Compound  Space group  Method  Result
PdSnZr4  P4/mcc  r2SCAN  number of 4d electrons per zirconium atom in filled states 3.0; occupied Zr 4d band centre relative to EF -1.37 eV; number of 4d electrons per palladium atom in filled states 9.1; occupied Pd 4d band centre relative to EF -3.98 eV; number of 5s electrons per tin atom in filled states 1.3; occupied Sn 5s band centre relative to EF -8.03 eV
LiLa(CO3)2  C2/c  r2SCAN  number of 5d electrons per lanthanum atom in filled states 1.1; VBM-referenced center of mass of the occupied La 5d partial DOS -3.78 eV; number of 4f electrons per lanthanum atom in filled states 0.2; VBM-referenced center of mass of the occupied La 4f partial DOS -2.27 eV; number of 2p electrons per carbon atom in filled states 1.4; VBM-referenced center of mass of the occupied C 2p partial DOS -5.82 eV
Li4TaN3  Ibca  r2SCAN  number of 5d electrons per tantalum atom in filled states 2.9; VBM-referenced center of mass of the occupied Ta 5d partial DOS -2.67 eV; number of 2p electrons per nitrogen atom in filled states 4.5; VBM-referenced center of mass of the occupied N 2p partial DOS -1.71 eV
Au4LaSc  P4/mmm  r2SCAN  number of 5d electrons per gold atom in filled states 9.6; occupied Au 5d band centre relative to EF -4.79 eV
Cl3CsInK  C2/m  r2SCAN+rVV10  number of 5p electrons per cesium atom in filled states 6.0; VBM-referenced center of mass of the occupied Cs 5p partial DOS -8.31 eV; number of 3p electrons per potassium atom in filled states 6.0; VBM-referenced center of mass of the occupied K 3p partial DOS -13.56 eV; number of 5s electrons per indium atom in filled states 1.7; VBM-referenced center of mass of the occupied In 5s partial DOS -3.03 eV
CoMnP2Sc  I-4m2  r2SCAN  number of 3p electrons per phosphorus atom in filled states 3.6; occupied P 3p band centre relative to EF -5.46 eV
BiHf2Pt9  P4/mmm  r2SCAN  number of 6p electrons per bismuth atom in filled states 3.0; occupied Bi 6p band centre relative to EF -5.42 eV
Ru4SnZr3  R-3m  r2SCAN  number of 4d electrons per zirconium atom in filled states 2.9; VBM-referenced center of mass of the occupied Zr 4d partial DOS -3.01 eV; number of 4d electrons per ruthenium atom in filled states 7.4; VBM-referenced center of mass of the occupied Ru 4d partial DOS -2.71 eV; number of 5s electrons per tin atom in filled states 1.3; VBM-referenced center of mass of the occupied Sn 5s partial DOS -8.74 eV
Bi2CuO4  I4cm  r2SCAN+U  number of 6s electrons per bismuth atom in filled states 1.7; VBM-referenced center of mass of the occupied Bi 6s partial DOS -8.87 eV; number of 6p electrons per bismuth atom in filled states 1.5; VBM-referenced center of mass of the occupied Bi 6p partial DOS -3.51 eV; number of 3d electrons per copper atom in filled states 9.2; VBM-referenced center of mass of the occupied Cu 3d partial DOS -3.71 eV
Na4PbCl6  Cmcm  r2SCAN  number of 6s electrons per lead atom in filled states 2.0; VBM-referenced center of mass of the occupied Pb 6s partial DOS -5.69 eV; number of 6p electrons per lead atom in filled states 1.2; number of 3p electrons per chlorine atom in filled states 5.7; VBM-referenced center of mass of the occupied Cl 3p partial DOS -1.14 eV
AgCuHgS4Si  I-4  r2SCAN  number of 3p electrons per silicon atom in filled states 2.2; number of 3p electrons per sulfur atom in filled states 4.8; VBM-referenced center of mass of the occupied S 3p partial DOS -3.73 eV
Br4Cl2Cs2V  Fmmm  r2SCAN+U+rVV10  number of 3p electrons per chlorine atom in filled states 5.5; VBM-referenced center of mass of the occupied Cl 3p partial DOS -2.35 eV